Calculated properties

* the transition state of the gas-phase protolysis Ir(CH2CHCH2)(CO)3 + CH3OH → Ir(CH3O)(CO)3 + CH3CHCH2, singlet path: ωB97X-D3(BJ) breaking Ir–C bond length 2.31 Å, Mayer bond order of the breaking Ir–C bond 0.62, breaking H–O bond length 1.19 Å, Mayer bond order of the breaking H–O bond 0.45, length of the forming Ir–O bond 2.08 Å, Mayer bond index for the forming Ir-O bond 0.43
* gas-phase formation of Ir(CH3)(CO)4 and AlH(CH3)2 from IrH(CO)4 and Al(CH3)3 via ligand exchange: ωB97X-D3(BJ) new Ir–C bond length in the first product 2.17 Å, Ir-C Mayer BO (bond formed, product 1) 0.79, Hirshfeld stockholder charge on the first product's iridium atom 0.04 e, length of the newly formed Al–H bond in the second product 1.59 Å, Mayer bond index for the Al-H bond formed in the second product 0.94, Hirshfeld charge on Al in the second product 0.55 e